{"formula": "(111) face of TiN with NH filling all positions of the missing next nitrogen layer", "case": "Si atom (in SiH3; bonded to 3 H, and to N of the surface) of the adsorbed product of the step N-H* + SiH3(NiPr2) → N-SiH3* + HNiPr2, surface coverage 1.08 nm⁻²", "xc": "r2SCAN on r2SCAN+rVV10 geometries", "remark": "an idealized termination; the product may have lower forms", "net Bader charge of the silicon atom in the ground state [e]": 2.73}
{"formula": "a-In–Ga–Zn–O with cation ratio In:Ga:Zn = 1:4:1", "case": "O atom (neighbours Ga at 1.81 Å (which has 4 O), Zn at 1.92 Å (4 O), Zn at 1.97 Å (4 O); 2.63 Å from the defect) at an O vacancy (charge +2; the missing O was bonded to 2 Ga and 2 Zn; nearest metals Ga at 2.0 Å, Zn at 2.4 Å, Ga at 2.8 Å, Zn at 2.9 Å and Zn at 3.3 Å)", "xc": "LAK ΔSCF on r2SCAN geometries", "remark": "not checked against measurements; a learned potential made the glass; without the cell's charged background, about 0.2 eV higher per unit of positive charge", "O 1s XPS binding energy shift vs. the mean over O atoms in the defect-free film [eV]": -0.16}
{"formula": "OH-terminated amorphous InGaZnO4 (6.9 OH nm⁻²)", "case": "band of the bend of OH bonded to Ga and In (the higher in wavenumber of 2 such; one mode per cell) at the reacting site after the step O-AlCl2* + H2O → O-AlCl(OH)* + HCl (earlier: AlCl3 monomer binds at O-H and loses Cl as HCl), supercell cross-section 1.2 nm²", "xc": "r2SCAN+rVV10", "remark": "such values missed their lab check in r2SCAN+rVV10; one small patch, and a learned potential made the glass; noisy force constants; the product may have lower forms", "harmonic wavenumber [cm-1]": 1117, "harmonic frequency with H replaced by D [cm-1]": 821}
{"formula": "oxygen vacancy near the HfO2/Ge(001) interface", "case": "0.2 Å into the amorphous HfO2 from interface 2, the lower (001) face of Ge against HfO2, at a site bonded to 2 Ge + 1 Hf", "xc": "TASK", "remark": "one site in one model; shallow levels aren't counted; includes a wider rearrangement of the stack", "charge state of lowest formation energy over the whole Ge band gap [e]": 0.00}
{"formula": "monoclinic (P21/c) Hf0.5Zr0.5O2 with Ba on 6.25% of the cation sites and Ta on 12.5% of the cation sites", "case": "stress-free, one quasi-random Hf13Zr13Ta4Ba2O64 cell", "xc": "r2SCAN+rVV10", "remark": "not checked against measurements; the monoclinic phase is strongly distorted", "total energy relative to the ferroelectric orthorhombic phase (Pca21) [meV per formula unit]": -41.8}
{"formula": "gaseous WCl5(thf)", "case": "name: pentachloro(tetrahydrofuran)tungsten", "xc": "ωB97M-V without VV10//ωB97X-D3(BJ)", "magnitude of the dipole moment [D]": 6.95}
{"formula": "Cl-covered Ge(111)", "case": "reaction GeCl2(g) + Cl* → GeCl3* (insertion in a surface bond) at a surface Ge atom, 1.25 nm² cell", "xc": "transition-state theory on RPBE//r2SCAN+rVV10", "remark": "not checked against measurements", "base-10 logarithm of the per-site rate (s⁻¹, per free site) of barrier crossing from the gas at 1 Torr and 300 °C": -14.4, "base-10 logarithm of the per-site rate (s⁻¹, per free site) of barrier crossing from the gas at 1 Torr and 400 °C": -12.2, "base-10 logarithm of the per-site rate (s⁻¹, per free site) of barrier crossing from the gas at 1 Torr and 500 °C": -10.5}
{"formula": "one adsorbed Ni atom on the bare (110) surface of RuO2", "xc": "transition-state theory on RPBE with rev-vdW-DF2's prefactor", "remark": "the same calculation in r2SCAN+rVV10 missed its lab check on barriers; the slab's magnetism may be an artefact", "hop frequency per pathway in the easiest direction at 25 °C [s⁻¹]": 2.3e+06, "hop frequency per pathway in the easiest direction at 100 °C [s⁻¹]": 4.2e+07, "hop frequency per pathway in the easiest direction at 250 °C [s⁻¹]": 1.2e+09, "hop frequency per pathway in the easiest direction at 400 °C [s⁻¹]": 7.3e+09}
{"formula": "diffusion of the O self-interstitial along the (001) twin boundary in monoclinic HfO2", "case": "charge -2", "xc": "r2SCAN", "remark": "this method missed its lab check; no finite-size charge correction", "activation energy for migration along [100] [eV]": 1.12, "activation energy for migration along [010] [eV]": 1.12, "excess migration barrier over bulk for the easiest direction [eV]": 0.90}
{"formula": "Nb2N", "sg": "P-31m, #162", "case": "Cr hopping between interstitial positions", "xc": "optB86b-vdW on r2SCAN geometries", "remark": "not checked against measurements", "migration energy in the (001) plane [eV]": 0.77, "barrier to long-range 3D migration [eV]": 1.02, "formation energy of the highest transition state for Cr migration, referenced to bulk Cr [eV]": 5.91, "ΔE (true interstitial − most stable form, on a host atom's site) [eV]": 0.06, "interstitial migration energy Em along a path that never takes a substitutional site [eV]": 0.71}
{"formula": "amorphous In-Ga-Zn oxide (In:Ga:Zn = 1:1:2)", "case": "Zn atom (neighbours O at 1.94, 1.98 and 2.08 Å; H at 1.66 Å; nearest metal Zn at 2.68 Å; 1.66 Å from the defect) at an O vacancy holding one H (charge +1; as H on metal; the missing O was bonded to 1 In and 2 Zn; nearest metals Zn at 1.9 Å, Zn at 1.9 Å, In at 2.8 Å, Ga at 3.2 Å and Ga at 3.4 Å)", "xc": "LAK on r2SCAN geometries", "remark": "such values missed their lab check; a learned potential made the glass", "⁶⁷Zn quadrupolar coupling constant C_Q [MHz]": 19.2, "electric-field-gradient (EFG) asymmetry η": 0.59}
{"formula": "Si-site W at the commensurate WSi2(110)/TaN(0001) heterointerface, with tetragonal WSi2 and Ta-terminated TaN of WC type", "case": "one antisite in an interface area of 0.71 nm², surface-cell ratio 4:9, relative rotation 0.2°, mismatch accommodated in TaN (3.1%, 2.3%)", "xc": "RPBE", "remark": "the same calculation in r2SCAN missed its lab check; an idealized interface, with no sites tried inside the TaN; the conductor would break within itself first", "Rice–Wang ΔW_sep per antisite atom (TaN fracture surface, < 0 embrittling) [eV]": 1.63}